amorphous Ta87Nb13 oxide was studied in r²SCAN with HSE06's shift (remark: a learned potential made the glass), where its computed Tauc band gap equals 4.52 eV and its n (λ = 633 nm) equals 2.131. amorphous 39.7Ta$_{2}$O$_{5}$–52.9TiO$_{2}$–7.4Bi$_{2}$O$_{3}$ (mol%) was studied in r²SCAN with HSE06's shift (remark: a learned potential made the glass), where its computed Tauc band gap equals 4.20 eV and its n (λ = 633 nm) equals 2.265. a-Al$_{0.56}$Hf$_{0.44}$O$_{1.126}$N$_{0.396}$ was studied in r²SCAN with HSE06's shift (remark: a learned potential made the glass), where its computed Tauc band gap equals 4.25 eV and its n (λ = 633 nm) equals 2.046. amorphous Si95Zn5 oxide was studied in r²SCAN with HSE06's shift (remark: a learned potential made the glass), where its computed Tauc band gap equals 6.97 eV and its n (λ = 633 nm) equals 1.482. Within r²SCAN with HSE06's shift, a-Hf$_{0.51}$Al$_{0.27}$Zr$_{0.17}$Si$_{0.05}$O$_{1.333}$N$_{0.354}$ (remark: a learned potential made the glass) is found to have a computed Tauc band gap of 4.03 eV and a n (λ = 633 nm) of 2.169. Within r²SCAN with HSE06's shift, a-Ge$_{29}$Ga$_{14}$Se$_{40}$Te$_{17}$ (remark: a learned potential made the glass; this method failed a lab check: Tauc gap, between like materials) is found to have a computed Tauc band gap of 1.06 eV. Within r²SCAN with HSE06's shift, amorphous 64ZrO$_{2}$-36HfO$_{2}$ (mol%) (remark: a learned potential made the glass) is found to have a computed Tauc band gap of 5.04 eV and a n (λ = 633 nm) of 2.157. Within r²SCAN with HSE06's shift, amorphous 80.2Al$_{2}$O$_{3}$-19.8ZrO$_{2}$ (mol%) (remark: a learned potential made the glass) is found to have a computed Tauc band gap of 5.75 eV and a n (λ = 633 nm) of 1.749. amorphous Hf84Y9Ta7 oxide was studied in r²SCAN with HSE06's shift (remark: a learned potential made the glass), where its computed Tauc band gap equals 5.18 eV and its n (λ = 633 nm) equals 2.081. amorphous Sn35In26Ga24Si15 oxide was studied in r²SCAN with HSE06's shift (remark: a learned potential made the glass), where its computed Tauc band gap equals 2.86 eV and its n (λ = 633 nm) equals 1.948. Within r²SCAN with HSE06's shift, amorphous 47.5ZrO$_{2}$–13Al$_{2}$O$_{3}$–20.3HfO$_{2}$–19.2SiO$_{2}$ (mol%) (remark: a learned potential made the glass) is found to have a computed Tauc band gap of 5.46 eV and a n (λ = 633 nm) of 1.962. Within r²SCAN with HSE06's shift, amorphous Si71K29 oxide (remark: a learned potential made the glass) is found to have a computed Tauc band gap of 6.13 eV and a n (λ = 633 nm) of 1.468. amorphous Al75Ti25 oxide was studied in r²SCAN with HSE06's shift (remark: a learned potential made the glass), where its computed Tauc band gap equals 4.30 eV and its n (λ = 633 nm) equals 1.891. a-Si$_{9}$Ge$_{7}$Te$_{62}$Se$_{22}$ was studied in r²SCAN with HSE06's shift (remark: a learned potential made the glass; this method failed a lab check: Tauc gap, between like materials), where its computed Tauc band gap equals 0.805 eV. a-As$_{39}$Se$_{42}$S$_{19}$ was studied in r²SCAN with HSE06's shift (remark: a learned potential made the glass; this method failed a lab check: Tauc gap, between like materials), where its computed Tauc band gap equals 1.72 eV. Within r²SCAN with HSE06's shift, a-Si$_{50}$Te$_{50}$ (remark: a learned potential made the glass; this method failed a lab check: Tauc gap, between like materials) is found to have a computed Tauc band gap of 1.00 eV. a-Hf$_{0.36}$Al$_{0.35}$Zr$_{0.29}$O$_{0.951}$N$_{0.583}$ was studied in r²SCAN with HSE06's shift (remark: a learned potential made the glass), where its computed Tauc band gap equals 3.69 eV and its n (λ = 633 nm) equals 2.277. Within r²SCAN with HSE06's shift, a-La$_{0.7}$Hf$_{0.3}$O$_{1.414}$N$_{0.157}$ (remark: a learned potential made the glass) is found to have a computed Tauc band gap of 3.88 eV and a n (λ = 633 nm) of 2.145. amorphous Al59Ti29Hf12 oxide was studied in r²SCAN with HSE06's shift (remark: a learned potential made the glass), where its computed Tauc band gap equals 4.29 eV and its n (λ = 633 nm) equals 1.959. a-Ge$_{42}$Ga$_{23}$Se$_{35}$ was studied in r²SCAN with HSE06's shift (remark: a learned potential made the glass; this method failed a lab check: Tauc gap, between like materials), where its computed Tauc band gap equals 0.707 eV. Within r²SCAN with HSE06's shift, amorphous La58Hf42 oxide (remark: a learned potential made the glass) is found to have a computed Tauc band gap of 5.28 eV and a n (λ = 633 nm) of 2.064. amorphous 35.2Ta$_{2}$O$_{5}$–43.8HfO$_{2}$–16.4Sc$_{2}$O$_{3}$–4.7La$_{2}$O$_{3}$ (mol%) was studied in r²SCAN with HSE06's shift (remark: a learned potential made the glass), where its computed Tauc band gap equals 4.89 eV and its n (λ = 633 nm) equals 2.117. amorphous 69.3SiO$_{2}$–8.5Al$_{2}$O$_{3}$–17TiO$_{2}$–5.1B$_{2}$O$_{3}$ (mol%) was studied in r²SCAN with HSE06's shift (remark: a learned potential made the glass), where its computed Tauc band gap equals 4.49 eV and its n (λ = 633 nm) equals 1.604. Within r²SCAN with HSE06's shift, amorphous Ti58Hf37Ge5 oxide (remark: a learned potential made the glass) is found to have a computed Tauc band gap of 4.19 eV and a n (λ = 633 nm) of 2.229.